DFT results

Within r2SCAN+rVV10, initially bare 4H-SiC(11-20) after adsorption of 3.7 I per nm² (in-plane supercell area: 1.07 nm2) is found to have an average Bader charge on added I atoms coordinated to 1 C of 0.11 e and a mean bonded I-C interatomic distance, added I attached to 1 C of 2.162 angstrom. the reaction Ni(tmeda)Cl2(g) + 8/3 SiH3N(CH3)2(g) → NiSi2(s) + tmeda(g) + 2/3 SiHCl3(g) + 8/3 HN(CH3)2(g) + 7/3 H2(g) (tmeda: tetramethylethylenediamine) was studied in r2SCAN+rVV10//rev-vdW-DF2 (remark: this method missed its lab check, putting depositions too far uphill), where its reaction energy (electronic) equals -1.02 eV, its reaction free energy at 200 °C with each gas at 1 bar equals -2.84 eV, its reaction free energy at 300 °C with each gas at 1 bar equals -3.21 eV and its reaction free energy at 400 °C with each gas at 1 bar equals -3.58 eV. Within rev-vdW-DF2, atomic H adsorbed on Co/Si-terminated CoSi(100) precovered with 15.4 H per nm² (1.56 nm² cell) (remark: this method missed its lab check on clean surfaces) is found to have a reaction energy of formation from gaseous H2 of -0.04 eV. MoF6 adsorbate on a clean AlN(10-10) substrate (undissociated, 1.08 molecules/nm²) was studied in rev-vdW-DF2//r2SCAN+rVV10 (remark: not checked against measurements; its spin isn't that in which it was relaxed; the gap nearly closes, so it's sensitive to the cell and method; at best metastable, as a reacted form is lower in r2SCAN+rVV10), where its E_ads (negative for stable adsorption) equals -2.27 eV. Within DFT (r2SCAN), a Zn atom (bonded to 5 O; 2.66 Å from the defect) at interstitial H (charge +1; as a hydroxyl; nearest metals Zn at 2.4 Å, Zn at 2.5 Å, Zn at 2.5 Å, Zn at 2.7 Å and In at 3.2 Å) in amorphous mixed oxide of indium, gallium and zinc in the atomic proportions 1:1:4 (remark: not checked against measurements; a learned potential made the glass; without the cell's charged background, about 0.2 eV higher per unit of positive charge; with the core hole its sign may differ) is found to have a ΔE_B(Zn 1s, initial state) with respect to the pristine-film Zn average of 0.39 eV and an initial-state Zn 1s core-level shift (CLS) from the same atom's binding energy in the pristine structure of 0.23 eV. A C atom (bonded to 3 H and C) of intact adsorbed acetic acid on OH-terminated α-Al2O3(0001) with terminal and bridging OH densities of 5.1 and 5.1 nm⁻², respectively (areal coverage of 0.73 per square nanometer) was studied in PBEsol ΔSCF on r2SCAN+rVV10 geometries (remark: not checked against measurements; a bond of the surface opens), where its BE(C 1s) − BE(C 1s, C bonded to 3 H and C in AcOH gas) equals 0.00 eV. Within HISS, a gallium dangling bond back-bonded to three N atoms with an O atom added, near the interface of Si3N4 on the polar faces of Al0.25Ga0.75N (cation-polar (0001) Al0.25Ga0.75N/Si3N4 interface #1, site 0.6 Å into Al0.25Ga0.75N) (remark: one site in one model; the site was built around H, so may be tight; a lower structure may be missing; the passivant also bonds to other atoms; not checked against measurements) is found to have a final-minus-initial energy of the passivation reaction, exchanging atoms with molecular O2, at E_F = E_v + E_g/2 of Al0.25Ga0.75N of -3.09 eV and a passivation reaction energy (negative if exothermic) from H2O, releasing H2 (Fermi level at mid-gap of Al0.25Ga0.75N) of -0.33 eV. Within HSE06 + one-dimensional multiphonon theory, Al on Si's site next to interstitial C in diamond cubic Si (Fd-3m) (net spin 1 μB at charge 0 and 0 μB at charge -1, in a metastable form at charge -1) (remark: such values missed their lab check badly, and real capture can be far faster) is found to have a direct MPE electron capture cross section at room temperature (initial charge 0) of 4.1e-15 cm², a direct MPE electron capture cross section at 150 K (initial charge 0) of 3.8e-15 cm², a direct MPE electron capture cross section at 450 K (initial charge 0) of 4.3e-15 cm², a direct multiphonon electron capture coefficient at room temperature for the defect in charge state 0 of 8.6e-08 cm³/s and an E_a of the electron capture cross section around 300 K, defect initially in charge state 0 of 0.00 eV. Bi diffusion by exchange with a vacancy in cubic AlIr (Pm-3m) (Al-site substitutional–vacancy pair, vacancy also on the Al site) was studied in optB86b-vdW on r2SCAN geometries (remark: not checked against measurements; an upper bound; activation energies built on it missed their lab check), where its activation energy for migration in three dimensions equals 1.81 eV and its highest saddle-point energy for solute jumps, relative to the most stable solute–vacancy pair equals 1.02 eV. conversion of Hf(N(CH3)2)3(NH)* to Hf(N(CH3)2)3* + NH* on the Hf/N-terminated (100) facet of HfN was studied in rev-vdW-DF2, where its d_TS(Hf-N), breaking bond equals 3.54 angstrom, its absolute value of the transition-state imaginary frequency, frozen slab equals 173 1/cm, its Bader charge on the adsorbate in the transition state (net) equals -1.39 e and its ZPE correction to the forward barrier equals -0.03 eV. Ta_Al at the (211) twin boundary in θ-CuAl2 (Al substitutional site, 1.1 Å off the boundary plane, 1 solute/0.74 nm²) was studied in DFT (r2SCAN) (remark: not checked against measurements), where its bulk-to-segregation-site energy difference for the solute, substitutional in bulk CuAl2 as reference (negative = exothermic segregation) equals -0.65 eV. The etch step (*O)Si(OH)3 + H2O(g) + H2O(g) → *OH + H2O(g) + Si(OH)4(g) (H2O breaking the last Si-O back bond, with a second H2O as the proton's relay; once the site has reacted with 2 H2O) on amorphous SiO2 with 1.4 × 10¹⁴ free OH groups/cm² (initial d(Si-O) = 1.62, 1.62, 1.63, 1.64 Å at the reacting Si, 1.64 Å bond broken, cell area 1.45 nm²) was studied in HSE06-D3(BJ)//r2SCAN+rVV10 (remark: r2SCAN+rVV10 missed its lab check on barriers; a higher saddle may lie on the way; one patch of a glass that a learned potential made; one site of one small amorphous model; the surface is metastable, as it has a lower form), where its E_a (from the adsorbed state) equals 1.16 eV, its E_TS (relative to separated reactants) equals 0.01 eV, its ΔE‡_rev (adsorbed products → TS) equals 0.79 eV and its overall E_a (max. rise from any state to a later one, incl. desorption) equals 2.09 eV. the intermediate in the aqueous cleavage of the Si-C bond of Si(OH)3-CH2F (a cluster model of a low-k film, as made or after a plasma) by acid hydrolysis with H3O⁺ (3 further explicit waters, etchant at 1 mol/L, associative path; at this point: adduct) was studied in B3LYP-D4/C-PCM, where its r(Si–C_leaving) equals 1.894 angstrom. A Cl atom (bonded to Hf of the surface) of reacted SiMe2Cl2 (split into C2H6ClSi (on O) and Cl (on Hf)) on amorphous HfO2 bearing 6.7 OH groups per square nanometer (areal coverage of 0.84 per square nanometer) was studied in PBEsol ΔSCF on r2SCAN+rVV10 geometries (remark: its lab check passed, but had no case like this; one small patch, and a learned potential made the glass; other products may be lower), where its Cl 2p3/2 BE (vs. E_vac of the adsorbate-free surface, one-point calibration to experiment) equals 202.85 eV. hexagonal 2H-MoSe2 (P63/mmc) with Se sites 2.08% occupied by Sb (6.7×10²⁰ dopants/cm³) (bulk layered structure, periodically repeated neutral impurities, r2SCAN+rVV10 lattice of the pure host, spin-orbit coupling not included) was studied in LAK on r2SCAN+rVV10 geometries (remark: the same calculation in HSE06 missed its lab check), where its m_opt (pristine host, rigid-band model, equal hole density) equals 0.992 mₑ and its unscreened plasmon energy of the undoped host at matched hole density in the rigid-band approximation (RBA) equals 0.967 eV. Ga vacancy near the pseudomorphic Al0.5Ga0.5N/GaN(0001) interface (distance 1.6 Å into the Al0.5Ga0.5N from interface 1, Ga-face GaN(0001) against Al0.5Ga0.5N, site coordinated by 4 N) was studied in TASK (remark: one site in one model; shallow levels aren't counted), where its stable charge state at the VBM of GaN equals 0.00 e and its q (E_F at GaN CBM) equals -3 e.